Q: What does PBEsol give for a (101) slab of Sc5Ag4Zn in No. 123 (6.6 Å film)?
A: The surface energy γ is 1.57 J m⁻².

Task: estimate the r2SCAN result for the (100) surface of Si2CGe in C2 (17.2 Å film).
Answer: CBM depth below vacuum 4.67 eV

Task: estimate the r2SCAN+SOC result for a neutral missing Ta atom in TaNb4Ga3 in No. 15 (32-atom cell).
Answer: mean density of states in a window of roughly ±0.4 eV centred on E_F 0.595 states/eV per atom

Task: estimate the HSE06+D3(BJ) result for As on the Se site (next to 3 Mo) in TiMo3Se6Te2 in No. 44 (1 in 12).
Answer: mean density of states in a window of roughly ±0.4 eV centred on E_F 0.387 states/eV per atom

Task: estimate the MS2 result for PdTl2F5 in No. 123 (remark: doubtful: the k-mesh, or the interpolation on it, may be too coarse).
Answer: mean density of states in a window of roughly ±0.4 eV centred on E_F 0.096 states/eV per atom

Task: estimate the optB88-vdW result for a (100) slab of Ir5Rh4 in No. 139 (8.1 Å film) (remark: doubtful).
Answer: mean density of states in a window of roughly ±0.2 eV centred on E_F 1.364 states/eV per atom

Task: estimate the r2SCAN+D3(BJ) result for the (11-20) surface of CsTiO6I in P312 (5.2 Å film).
Answer: E_vac − E_VBM 7.06 eV

Q: What does PBEsol give for W substituting for Zr in ZrTiPd in P4/nmm (1 in 8)?
A: The substitution energy E_sub is 1.13 eV.